HSE06-D3(BJ)//r²SCAN+rVV10 run on silicon (100) surface, 2×1 dimer reconstruction, with one hydrogen atom on each dimer atom, dicarbonyl(methylcyclopentadienyl)(nitrosyl)molybdenum adsorbed, lateral cell area: 1.18 nm² (remark: not checked against measurements) finished: energy of molecular adsorption, with negative values meaning bound = -0.70 eV
DD-r²SCAN run on baddeleyite-type HfO2, Si_Hf-O_i complex, most stable configuration of each charge state (remark: not checked against measurements) finished: trap level E_t − E_v (+1/0) = 1.58 eV, pressure coefficient of the (+1/0) transition level relative to the valence band maximum = 39 meV/GPa, pressure coefficient of the (+1/0) transition level relative to the conduction band, as depth below the CBM = -32 meV/GPa
LAK on r²SCAN geometries run on amorphous InGaZnO4, O atom (bonded to 1 In and 2 Ga; to 2 In and 2 Ga without the defect; 2.25 Å from the defect) at an O vacancy holding one H (charge +1; as H on metal; the missing O was bonded to 1 In and 2 Ga; nearest metals Ga at 1.9 Å, Ga at 2.1 Å, In at 2.3 Å, Zn at 2.8 Å and Zn at 3.1 Å) (remark: such values missed their lab check; a learned potential made the glass; includes a lasting rearrangement of the glass) finished: NQCC C_Q for ¹⁷O = 4.85 MHz
transition-state theory on r²SCAN+rVV10 run on β-Si3N4(0001) with 6.0 NH2 and 6.0 NH per nm², reaction Hf-N-H* + WF6 → Hf-N-WF5* + HF (next cycle's ligand exchange; following N-H* + HfCl4 → N-HfCl3* + HCl and then N-HfCl3* + NH3 → N-HfCl2(NH2)* + HCl and then N-HfCl2(NH2)* + NH3 → N-HfCl(NH2)2* + HCl and then N-HfCl(NH2)2* + NH3 → N-Hf(NH2)3* + HCl; the grafted Hf is bonded to one N and two NH2 of the surface), 1.50 nm² cell (remark: this method missed its lab check on barriers; other bonds change too) finished: lg(k/s⁻¹), intermediate → TS, at 100 °C = 1.1, lg(k/s⁻¹), intermediate → TS, at 200 °C = 3.7, lg(k/s⁻¹), intermediate → TS, at 300 °C = 5.4, lg(k/s⁻¹), intermediate → TS, at 400 °C = 6.6
rev-vdW-DF2 run on ALD surface step N2H4* + O* → NH2NH* + OH* on Mo(110) with 10.7 nm⁻² of preadsorbed O, simulation cell of 1.12 nm² in the surface plane (remark: the layer has a lower arrangement that the search missed; the layer rearranges into a higher form than its reference, and a lower one may exist) finished: r(N···H) of the scissile bond in the transition structure = 1.58 angstrom, H-O bond length in the transition state (forming bond) = 1.09 angstrom, ν_imag of the transition state (magnitude, slab frozen) = 375 cm^-1, net adsorbate charge at the transition state from Bader analysis = -0.87 e, ZPVE correction to the forward barrier height = -0.13 eV
transition-state theory on r²SCAN+rVV10 run on bare Ru(0001), reaction Ta(NMe2)5 → Ta(NMe2)4* + NMe2* (Ta(NMe2)5 = pentakis(dimethylamido)tantalum) at a full inhibitor layer of aniline (bound by aniline → C6H6N* + ½ H2; 1.9 per nm²), less one molecule per cell,, 1.57 nm² cell, gas at 10 Pa (remark: not checked against measurements; an unconfirmed saddle; with estimated vibrations) finished: log10(A / s⁻¹) for the reaction from the adsorbed state at 250 °C = 9.0, log10(k/s⁻¹) from the adsorbed state at 250 °C = 5.6
r²SCAN+rVV10 run on SiO2(101) surface in the α-cristobalite phase with a silanol number of 4.9 OH/nm² (single silanols), etch step (*O)3SiH + HF(g) + H2O(g) → (*O)3SiF + H2(g) + H2O(g) (HF replacing H, with H2O as the proton's relay), periodic slab with a lateral area of 1.63 nm² (remark: charges from the smooth valence density) finished: transition-state Bader charge q of the reacting silicon atom = 3.17 e, transition-state Bader charge q of the reacting fluorine atom = -0.86 e, transition-state Bader charge q of the reacting oxygen atom = -1.29 e
r2SCAN run on cubic C (space group Fd-3m, cubic), tensile loading in the [211] direction, uniaxial stress state finished: volumetric strain at a tensile strain of 1% = 0.9 %, volumetric strain at a tensile strain of 2.5% = 2.2 %, volumetric strain at a tensile strain of 5% = 4.5 %, volumetric strain at a tensile strain of 7.5% = 6.8 %, volumetric strain at a tensile strain of 10% = 9.1 %, volumetric strain at a tensile strain of 12.5% = 11.4 %